Cu₂AuZn₃ (space group #123) / hybrid DFT (HSE06) / lowest zone-center optical phonon frequency (negative if imaginary) 69.85 cm⁻¹
Zn₅S₂SeTe₂ (space group #160) / PET-OMat-S (machine-learned potential) / shear modulus (VRH average) 25.36 GPa / E_VRH 65.45 GPa / c11 86.44 GPa / c12 37.02 GPa / c13 29.52 GPa / c33 103.7 GPa
chalcopyrite CuGaTe2 (space group I-42d) / optB88-vdW / V/N 29.0 Å³/atom
MgCd4Se5 (space group R3m) / r²SCAN+D3(BJ)-ATM / electron effective mass 0.12 m₀